DFT results

When SrNi₂In [R3m] is calculated with r2SCAN meta-GGA, the C_abs/V of a small sphere in water (400–700 nm) is 20 μm²/μm³ and the C_abs/V of a small sphere in water (700–1350 nm) is 5.0 μm²/μm³.